r²SCAN predicts that Y2CoIrAl4 (space group Amm2) has an absorption of a small sphere in water (400 to 700 nm) of 17 μm²/μm³ and an absorption of a small sphere in water (700 to 1350 nm) of 6.1 μm²/μm³.
r²SCAN+rVV10 predicts that BaSn4Sb2 (space group R-3m) has an absorption of a small sphere in water (400 to 700 nm) of 10 μm²/μm³ and an absorption of a small sphere in water (700 to 1350 nm) of 3.0 μm²/μm³.
r²SCAN predicts that Y2Al (space group I4/mmm) has an absorption of a small sphere in water (400 to 700 nm) of 20 μm²/μm³ and an absorption of a small sphere in water (700 to 1350 nm) of 6.7 μm²/μm³.
r²SCAN+rVV10 gives BaSrCu2Sb2 (space group P-3m1) an absorption of a small sphere in water (400 to 700 nm) of 14 μm²/μm³ and an absorption of a small sphere in water (700 to 1350 nm) of 0.87 μm²/μm³.
r²SCAN gives MnFeRh6 (space group P4/mmm) an absorption of a small sphere in water (400 to 700 nm) of 8.6 μm²/μm³ and an absorption of a small sphere in water (700 to 1350 nm) of 2.1 μm²/μm³.
r²SCAN predicts that TiCuP2 (space group P4/nmm) has an absorption of a small sphere in water (400 to 700 nm) of 12 μm²/μm³ and an absorption of a small sphere in water (700 to 1350 nm) of 4.0 μm²/μm³.
r²SCAN gives Ca2Cu7Al3 (space group P2/m) an absorption of a small sphere in water (400 to 700 nm) of 30 μm²/μm³ and an absorption of a small sphere in water (700 to 1350 nm) of 2.7 μm²/μm³.
r²SCAN predicts that Ca3Pt7Si4 (space group C2/m) has an absorption of a small sphere in water (400 to 700 nm) of 16 μm²/μm³ and an absorption of a small sphere in water (700 to 1350 nm) of 5.4 μm²/μm³.
r²SCAN predicts that TaNi6Cu (space group P-6m2) has an absorption of a small sphere in water (400 to 700 nm) of 12 μm²/μm³ and an absorption of a small sphere in water (700 to 1350 nm) of 3.7 μm²/μm³.
r²SCAN predicts that Mg3CuAg2 (space group P4/mmm) has an absorption of a small sphere in water (400 to 700 nm) of 11 μm²/μm³ and an absorption of a small sphere in water (700 to 1350 nm) of 3.1 μm²/μm³.
r²SCAN predicts that ScRhGe (space group P4/nmm) has an absorption of a small sphere in water (400 to 700 nm) of 13 μm²/μm³ and an absorption of a small sphere in water (700 to 1350 nm) of 6.9 μm²/μm³.
r²SCAN predicts that Zr6AuC4 (space group Cmcm) has an absorption of a small sphere in water (400 to 700 nm) of 15 μm²/μm³ and an absorption of a small sphere in water (700 to 1350 nm) of 7.4 μm²/μm³.
r²SCAN gives LaPd3Au2 (space group P6/mmm) an absorption of a small sphere in water (400 to 700 nm) of 18 μm²/μm³ and an absorption of a small sphere in water (700 to 1350 nm) of 4.0 μm²/μm³.
r²SCAN gives La3Zn4Sn2 (space group C2/m) an absorption of a small sphere in water (400 to 700 nm) of 17 μm²/μm³ and an absorption of a small sphere in water (700 to 1350 nm) of 5.2 μm²/μm³.
r²SCAN predicts that CaIn4 (space group C2/m) has an absorption of a small sphere in water (400 to 700 nm) of 9.5 μm²/μm³ and an absorption of a small sphere in water (700 to 1350 nm) of 3.3 μm²/μm³.
r²SCAN gives FePt2 (space group Immm) an absorption of a small sphere in water (400 to 700 nm) of 11 μm²/μm³ and an absorption of a small sphere in water (700 to 1350 nm) of 3.6 μm²/μm³.
r²SCAN predicts that YAuIn2 (space group P4/mmm) has an absorption of a small sphere in water (400 to 700 nm) of 15 μm²/μm³ and an absorption of a small sphere in water (700 to 1350 nm) of 4.1 μm²/μm³.
r²SCAN+rVV10 gives Sr3YS4 (space group Cmmm) an absorption of a small sphere in water (400 to 700 nm) of 2.4 μm²/μm³ and an absorption of a small sphere in water (700 to 1350 nm) of 29 μm²/μm³.
r²SCAN predicts that Mg2Ag6Al (space group P42/mnm) has an absorption of a small sphere in water (400 to 700 nm) of 19 μm²/μm³ and an absorption of a small sphere in water (700 to 1350 nm) of 2.1 μm²/μm³.
r²SCAN predicts that CaYCu3 (space group Cmcm) has an absorption of a small sphere in water (400 to 700 nm) of 31 μm²/μm³ and an absorption of a small sphere in water (700 to 1350 nm) of 4.0 μm²/μm³.
r²SCAN gives Y12Zn6Sn (space group Im-3) an absorption of a small sphere in water (400 to 700 nm) of 23 μm²/μm³ and an absorption of a small sphere in water (700 to 1350 nm) of 6.0 μm²/μm³.
r²SCAN gives Y3Cu2Ga (space group P-3m1) an absorption of a small sphere in water (400 to 700 nm) of 18 μm²/μm³ and an absorption of a small sphere in water (700 to 1350 nm) of 8.4 μm²/μm³.
r²SCAN predicts that Zr5Cd3 (space group P4/mmm) has an absorption of a small sphere in water (400 to 700 nm) of 16 μm²/μm³ and an absorption of a small sphere in water (700 to 1350 nm) of 5.3 μm²/μm³.
r²SCAN predicts that Ca2CuAu3Ge4 (space group P-4m2) has an absorption of a small sphere in water (400 to 700 nm) of 23 μm²/μm³ and an absorption of a small sphere in water (700 to 1350 nm) of 5.7 μm²/μm³.
r²SCAN gives Pd6ZnSi (space group I4/mmm) an absorption of a small sphere in water (400 to 700 nm) of 20 μm²/μm³ and an absorption of a small sphere in water (700 to 1350 nm) of 5.4 μm²/μm³.
r²SCAN gives MgCu6Ge2 (space group P4/mmm) an absorption of a small sphere in water (400 to 700 nm) of 17 μm²/μm³ and an absorption of a small sphere in water (700 to 1350 nm) of 4.9 μm²/μm³.
r²SCAN predicts that fluorite-type PtAl2 (space group Fm-3m) has an absorption of a small sphere in water (400 to 700 nm) of 45 μm²/μm³ and an absorption of a small sphere in water (700 to 1350 nm) of 1.6 μm²/μm³.
r²SCAN predicts that Ca3Zn2Ge3 (space group Cmcm) has an absorption of a small sphere in water (400 to 700 nm) of 9.4 μm²/μm³ and an absorption of a small sphere in water (700 to 1350 nm) of 3.1 μm²/μm³.
r²SCAN gives Sr3Zn2Al9 (space group Immm) an absorption of a small sphere in water (400 to 700 nm) of 11 μm²/μm³ and an absorption of a small sphere in water (700 to 1350 nm) of 4.7 μm²/μm³.
r²SCAN predicts that ScCu2Au8 (space group C2/m) has an absorption of a small sphere in water (400 to 700 nm) of 18 μm²/μm³ and an absorption of a small sphere in water (700 to 1350 nm) of 4.0 μm²/μm³.
r²SCAN+rVV10 predicts that ordered Hg0.8Cd0.2Se (space group I-4m2) has an absorption of a small sphere in water (400 to 700 nm) of 11 μm²/μm³ and an absorption of a small sphere in water (700 to 1350 nm) of 3.0 μm²/μm³.
r²SCAN gives AcSnH (space group Cmcm) an absorption of a small sphere in water (400 to 700 nm) of 12 μm²/μm³ and an absorption of a small sphere in water (700 to 1350 nm) of 5.5 μm²/μm³.